Computed values

DD-RSH-CAM gives P on Zn's site in ZnInGaO4 [R3m] (remark: this charge state isn't settled) a nearest-neighbor P-O distance (charge state +3) of 1.54 angstrom and a P dopant offset from the lattice site at q = +3 of 0.22 angstrom.
r2SCAN ΔSCF on r2SCAN+rVV10 geometries predicts that a C atom (in C2H5; bonded to 2 H and C, and to Si of the surface) of reacted AlEt3 (split into C4H10Al (on O) and C2H5 (on Si)) on dehydrated amorphous SiO$_2$ with strained, exposed Si sites and 1.4 free OH/nm² (0.69 nm⁻² coverage) (remark: not checked against measurements; one small patch, and a learned potential made the glass; the surface is metastable, as it has a lower form; other products may be lower) has a C 1s chemical shift referenced to C attached to 2 H, C and Al in triethylaluminum (TEA) vapor of 0.91 eV, an initial-state part of the C 1s shift (relative to C bonded to 2 H, C and Al in gaseous AlEt3) of 1.49 eV and a final-state (screening) part of the C 1s shift (relative to C bonded to 2 H, C and Al in gaseous AlEt3) of -0.58 eV.